Simulation summary

Al4 As1 P3 in Cm was studied in GGA-PBE, where its calculated energy band gap equals 1.51 eV.

Within HSE06@PBE, C2 Li1 Na1 in Imm2 is found to have a calculated energy band gap of 4.72 eV.

Bi3 S1 Sb3 Se2 Te6 in Cm was studied in PBE0, where its calculated energy band gap equals 0.91 eV.

Br3 Cl1 Cu4 in P-43m was studied in r²SCAN, where its calculated energy band gap equals 0.92 eV.